Simulation summary

[r2SCAN+rVV10] Cl on S's site in free-standing monolayer MoS2 (2H) under 4% biaxial tension (remark: depends on the cell's size; a carrier spreads over the cell; not checked against measurements): E_f(q=0), references Cl2 gas and α-S = 0.63 eV